First-principles data

Q: What does SevenNet-l3i5 (machine-learned potential) give for trigonal SrY2S3 (space group P-3m1, #164)?
A: The bulk modulus is 75 GPa.

Task: estimate the DFT-HSE06 result for the Al_Zn defect in monoclinic La2PdZn (space group P21/m, #11) (1 in 8).
Answer: substitution energy -0.1 eV

Q: What does DFT-HSE06 give for orthorhombic CuZn3Ga (100) (space group Cmcm, #63) (8.6 Å film)?
A: The work function is 4.6 eV.

Task: estimate the HSE12 result for cubic ScAgCuIn (110) (space group F-43m, #216) (13.8 Å film).
Answer: calculated band gap 0.0 eV